wurtzite gallium mononitride (P6_3mc, no. 186), defect pair of an interstitial F atom and Zn on the Ga site, charge -1, spin 1/2, about Cs symmetry, nucleus: Ga with 4 N at 1.89 to 1.96 Å, 1.89 Å from the atom with the most spin | HSE06 | quadrupole coupling eQVzz/h of ⁶⁹Ga 18.9 MHz | field-gradient asymmetry η 0.37 | net spin on the atom (in its Voronoi cell) -0.003 electrons | net s spin on the atom (in its PAW sphere) -0.006 electrons | net p spin on the atom (in its PAW sphere) -0.010 electrons | net d spin on the atom (in its PAW sphere) 0.011 electrons